compound  space group  case  theory  remark  result
TiZrMg₂  P4mm  -  HSE  without LO-TO splitting  highest phonon wavenumber at q = 0 (without LO–TO splitting) 259 cm⁻¹
SrCa4CdTe6  C2/m  -  AM05  -  directionally averaged hole effective mass (harmonic mean) 0.331 m_e
Al₄GaN₂P₃  I4̄m2  -  r²SCAN  without LO-TO splitting  highest phonon wavenumber at q = 0 (without LO–TO splitting) 615 cm⁻¹
Ga5AlP4As2  P3m1  +1% uniaxial strain along [11-20]  WC  -  strain energy Es 0.735 meV atom⁻¹; uniaxial stress (+ tensile, − compressive) 1.109 GPa